the reaction CoCp(CO)2* + H* → Co(CO)2* + CpH* on Co(0001)
functional: RPBE//rev-vdW-DF2
remark: only an estimate, as no saddle converged
E_TS − E_IS, with the reactants adsorbed separately as the initial state: 2.67 eV

quartz (SiO2) (space group P3221, trigonal), Ag interstitial (Ag_i), charge 0, spin 1/2, about C2 symmetry, nucleus: O with 2 Si at 1.61 Å, 3.38 Å from the atom with the most spin, mean of 2 alike
functional: DFT-HSE06
remark: this charge is never the stable one
¹⁷O principal hyperfine coupling constant (smallest in magnitude): -8.09 MHz
intermediate-magnitude principal value of the ¹⁷O hyperfine tensor: -8.15 MHz
¹⁷O HFC principal value A_ii (greatest in magnitude): -10.7 MHz
core spin-polarisation contribution to A_iso(¹⁷O): 0.36 MHz

amorphous indium gallium oxide with an atomic In:Ga ratio of 1:1, Ga atom (bonded to 5 O; 3.23 Å from the defect) at an O vacancy holding one H (charge -1; as H on metal; the missing O was bonded to 1 In and 2 Ga; nearest metals Ga at 1.9 Å, Ga at 2.0 Å, In at 2.2 Å, In at 3.1 Å and Ga at 3.2 Å)
functional: DFT-r2SCAN
remark: such values missed their lab check; a learned potential made the glass; it may ionize in a larger cell; metals trap two of the electrons, and in HSE06 such forms are almost never as stable as charge +1; the sign means little, as η is near 1
⁷¹Ga quadrupole coupling C_Q (eQV_zz/h): -18.0 MHz
η_Q: 0.94

one Sn atom on substrate-free monolayer 1H-WSe2 with a W-centred vacancy complex that includes all six Se neighbours, three from each face, relaxed adsorbed position, 74 atoms per periodic cell of the sheet
functional: r2SCAN+rVV10
highest occupied level relative to vacuum on the atom side: -5.31 eV
bottom empty electronic level, measured from the vacuum level on the side where the atom sits: -4.97 eV

bond cleavage in Mo(NH)(PF3)3* yielding MoN(PF3)3* and H* on the Mo/N-terminated (001) facet of β-phase Mo2N
functional: harmonic transition-state theory on rev-vdW-DF2
remark: this method missed its lab check on barriers; the program warned about an electronic state
log10 of the backward rate constant in site⁻¹ s⁻¹ at 300 °C and unit coverages: 5.6

gaseous AlF2, name: aluminium difluoride
functional: r2SCAN-D4//ωB97X-D3(BJ)
remark: not checked against measurements
vertical ionization energy: 9.66 eV
electron affinity at the fixed neutral geometry: 1.52 eV
adiabatic electron affinity (EA_a): 1.78 eV
vertical electron detachment energy of the anion: 2.08 eV

the reaction Hf(N(CH3)2)3(NH2)* → Hf(N(CH3)2)3* + NH2* on Hf/N-terminated HfN(100)
functional: harmonic transition-state theory on optB88-vdW//rev-vdW-DF2
remark: the same calculation in rev-vdW-DF2 missed its lab check on barriers; the program warned about an electronic state
log10 of the backward rate constant in site⁻¹ s⁻¹ at 300 °C and unit coverages: 10.0

gas-phase reaction IrF5 + H2 → IrHF4 + HF
functional: ωB97M-V//PBE0-D3(BJ)
remark: not checked against measurements; spin-orbit coupling is treated only roughly; a ground state's spin is unsure
ΔH_298K for the reaction: -168.2 kJ mol⁻¹
Gibbs free energy of reaction at 298 K and 1 bar: -173 kJ mol⁻¹
Gibbs free energy of reaction at 500 K and 1 bar: -176 kJ mol⁻¹
Gibbs free energy of reaction at 700 K and 1 bar: -179 kJ mol⁻¹

Al(CH2CHCH2)(N(CH3)2) adsorbed on Al/Ir-terminated IrAl(110)
functional: r2SCAN+rVV10//rev-vdW-DF2
remark: the same calculation in rev-vdW-DF2 missed its lab check
E_f (vs. Al(s), CH4(g), NH3(g), H2(g)): 2.26 eV

phosphorus replacing one host atom in the outermost plane of the tungsten (110) surface
functional: RPBE on rescaled rev-vdW-DF2 geometries
remark: the same calculation in rev-vdW-DF2 missed its lab check on pure metals
substitutional incorporation energy (P source: gaseous PH3 minus 3/2 H2, W sink: crystalline W): -0.94 eV
impurity segregation energy, E(this site) − E(same site type 4.4 Å deep): -2.42 eV

gas-phase reaction CrO2Et2 → CrO2Et + Et
functional: PBE0-D3(BJ)
Cr-L bond length in the reactant (L = leaving ligand, bound through C): 1.961 Å
total Mayer-Wiberg bond order to the leaving ligand: 0.81
relaxed force constant (1/compliance constant) of the scissile bond: 218 N/m
q_Bader(LG), reactant (LG = leaving group): -0.20 e
non-ZPE-corrected dissociation energy to fragments in their unrelaxed geometries: 247 kJ mol⁻¹

Ru(0001) with one hcp-bound O atom per four top-layer Ru atoms (2×2 periodicity), intact adsorbed iPrOH, areal coverage of 0.99 per square nanometer
functional: r2SCAN on r2SCAN+rVV10 geometries
post-adsorption work function φ: 4.24 eV